DFT results

We ran ωB97M-V//ωB97X-D3(BJ) on the gas-phase abstraction Ni(EtCp)2 + CH3 → Ni(cyclo[C(CHCH3)CHCHCHCH])(EtCp) + CH4 (remark: this method missed its lab check on transition metals' reaction enthalpies) and found that its reaction enthalpy at 298 K is -90.7 kJ/mol, its Gibbs energy of reaction at 100 °C and 1 bar is -84.4 kJ/mol, its Gibbs energy of reaction at 200 °C and 1 bar is -82.7 kJ/mol, its Gibbs energy of reaction at 300 °C and 1 bar is -80.8 kJ/mol and its Gibbs energy of reaction at 400 °C and 1 bar is -78.9 kJ/mol.